{"compound": "EuGe2-type BaSi2", "system": "neutral interstitial Ni (Ni_i), 54-atom supercell", "method": "HISS", "electronic density of states near the Fermi level (within about 0.4 eV) [states/eV per atom]": 0.195}
{"compound": "Pt3Al", "space_group": "I4/mcm", "method": "r2SCAN+rVV10", "electronic density of states near the Fermi level (within about 0.4 eV) [states/eV per atom]": 0.479}
{"compound": "TiAuIn2", "space_group": "P4/mmm", "system": "Ga on the In site (GaIn), substituted fraction x = 1/16", "method": "HISS", "electronic density of states near the Fermi level (within about 0.4 eV) [states/eV per atom]": 0.440}
{"compound": "Ga2GeBi(110) surface", "space_group": "I-42d", "system": "10.6 Å slab", "method": "DFT-HSE06", "computed VBM–CBM gap [eV]": 0.00}
{"compound": "Ag2InGaTe4(100) surface", "space_group": "I-42m", "system": "6.3 Å slab", "method": "DFT-HSE06", "average nearest-neighbour interatomic distance [Å]": 2.731, "vertical distance between the film's topmost and bottommost nuclei [Å]": 5.686, "shortest interatomic distance [Å]": 2.626}
{"compound": "WRu3Al2", "system": "(110)-oriented film, film thickness ~8 Å, {110}-oriented with respect to the parent cubic axes, Ga in place of the outermost Al", "method": "DFT (LDA)", "work function Φ [eV]": 5.08}
{"compound": "ZrSbSe(100) surface", "space_group": "Immm", "system": "5.6 Å slab", "method": "TASK", "work function Φ [eV]": 2.96}
{"compound": "Ta4W3", "space_group": "Cm", "system": "(010) surface, 4.8 Å film", "method": "DFT-r2SCAN", "E_surf [J m-2]": 3.49}
{"compound": "InGa7TeSe7", "space_group": "P1", "system": "neutral Ga vacancy (VGa) (site 3 of 7), 32-atom supercell", "method": "HSE06+D3(BJ)", "remark": "doubtful", "M_tot per cell [μB]": 0.500, "max. atomic spin moment ms [μB]": 0.180}
{"compound": "Hf4C3", "space_group": "R-3m", "system": "(11-20) surface, 8.2 Å film", "method": "DFT-PBEsol", "E_surf [J m-2]": 3.22}
{"compound": "La3Bi2S", "space_group": "P-3m1", "system": "C substituting for S, 1 in 4", "method": "DFT-PBEsol", "electronic density of states near the Fermi level (within about 0.4 eV) [states/eV per atom]": 0.353}
{"compound": "Mg3ZnIn", "space_group": "C2/m", "system": "(110) surface, 8.1 Å film", "method": "DFT (LDA)", "work function Φ [eV]": 3.69}
{"compound": "HfTiAsP", "space_group": "P6_3mc", "system": "neutral Ti vacancy (VTi), 32-atom supercell", "method": "optB88-vdW", "electronic density of states near the Fermi level (within about 0.4 eV) [states/eV per atom]": 0.439}
{"compound": "Mg2RuGa", "space_group": "P6_3/mmc", "method": "DFT-PBEsol", "electronic density of states near the Fermi level (within about 0.2 eV) [states/eV per atom]": 0.513, "arithmetic mean of the Voigt and Reuss shear moduli [GPa]": 38.24, "isotropic Young's modulus in the Voigt–Reuss–Hill (VRH) scheme [GPa]": 100.8, "single-crystal elastic constant C11 [GPa]": 164.4, "single-crystal elastic constant C12 [GPa]": 96.69, "single-crystal elastic constant C13 [GPa]": 57.21}
{"compound": "W2S3Te", "space_group": "P2/m", "method": "BEEF-vdW", "harmonic average of the effective mass of holes over crystal directions [m₀]": 1.080}
{"compound": "matlockite-type BaFCl", "space_group": "P4/nmm", "system": "(100) surface, 10.9 Å film", "method": "DFT-PBEsol", "E_vac − E_CBM [eV]": 1.09}